DD-PBE0 on HSE06 geometries gives a Ti-on-Zr substitution neighboring a Ge-on-Zr substitution in baddeleyite (ZrO$_{2}$) (charge +1, spin 1/2, about C1 symmetry, nucleus: Zr with 7 O at 2.02 to 2.32 Å, 2.23 Å from the atom with the most spin) (remark: a lower, rearranged state exists) a quadrupole interaction constant eQV_zz/h for zirconium-91 of -29.5 MHz and a Voronoi atomic spin population ρ of -0.006 electrons.
HSE06 hybrid DFT gives an O interstitial neighboring a W-on-Hf substitution in HfZrO$_{4}$ (Pc, #7) (polar orthorhombic phase, Hf and Zr in alternate (001) planes, charge -2, spin 1, about C1 symmetry, nucleus: Zr with 8 O at 2.06 to 2.87 Å, 3.51 Å from the atom with the most spin) (remark: not checked against measurements) a quadrupole interaction constant eQV_zz/h for zirconium-91 of -17.9 MHz and an EFG asymmetry parameter η of 0.64.